evGW@r2SCAN gives 2H-AsGa a calculated band gap of 1.48 eV. Experiment gives AsGa (phase not stated) a band gap of 1.42 eV (298 K, direct, intrinsic).

HSE06 gives tetragonal AuClRb₂ (P4/mmm, No. 123) a calculated band gap of 1.80 eV.

PBEsol predicts that tetragonal BaCoCu₂O₄ (P4/mmm, No. 123) has a volumetric mass density of 5.566 g/cm3, a mean nearest-neighbour distance of 1.984 angstrom, a lattice parameter a of 5.499 angstrom, a cell parameter along the c axis of 3.821 angstrom and a ⟨dNN⟩ (Ba site, 8-fold coordination) of 2.806 angstrom.

CHGNet 0.3.0 (machine-learned potential) predicts that tetragonal ordered CdS₀.₅Se₀.₅ (I4₁/amd, No. 141) (+1.5% biaxial strain in (001), no Poisson relaxation) (remark: without LO-TO splitting) has a highest Γ-point phonon frequency of 142 cm-1.